According to SCAN+rVV10, Fe substituting for Co in Sc3CoIn [P63/mmc] (1 in 6) has a DOS near EF (about ±0.4 eV) of 0.809 states/eV per atom. At the HSEsol level, GdTi7C8 [Fmmm] (close pair) (remark: doubtful: it includes the strain energy of another functional's geometry) shows a pair association energy (negative favors association) of -0.563 eV. According to DFT (LDA), As on the S site (next to 2 Cd and 2 Zn) in CdZn3S2Se2 [Amm2] (25% As) (remark: doubtful) has a net magnetic moment of the simulation cell (spin only) of 0.000 μB and a highest spin moment of any atom of 0.000 μB. At the HSEsol level, a (11-20) slab of MgZnGa [P-6m2] (6.5 Å film) shows a DOS near EF (about ±0.2 eV) of 0.290 states/eV per atom. According to DFT-HSE06, a (10-10) slab of Rh2Co [P-3m1] (4.6 Å film) has a magnetic moment of 1.6 μB/atom. At the DFT-r2SCAN level, Ni on the Co site in Fe5CoSi2 [P-4m2] (1 in 4) shows a DOS near EF (about ±0.4 eV) of 0.565 states/eV per atom, a degree of spin polarisation around EF of -27.08 %, a net magnetic moment of the simulation cell (spin only) of 48.65 μB and a highest spin moment of any atom of 2.754 μB. At the HSE12s level, the (11-20) surface of SrMgZn2Ge2 [P-3m1] (8.6 Å film) shows a calculated band gap Eg of 0.2 eV. According to DFT-PBEsol, CoCu2 [P2/m] has a calculated band gap Eg of 0.0 eV. At the DFT-PBEsol level, a (111) slab of Sc3Sn [Pm-3m] (10.3 Å film) shows a work function of 3.7 eV. According to DFT-PBEsol, a neutral Sr vacancy in Sr2IrGaO6 [C2/m] (30-atom cell, from the pure elements) (remark: doubtful: two programs disagree under PBEsol) has a formation enthalpy of 6.8 eV. At the DFT-r2SCAN level, rutile GeO2 [P4_2/mnm] shows a median optical excitation energy of 11.36 eV. At the DFT-PBEsol level, Mg3WN3 [Cmcm] shows a DOS near EF (about ±0.4 eV) of 0.061 states/eV per atom.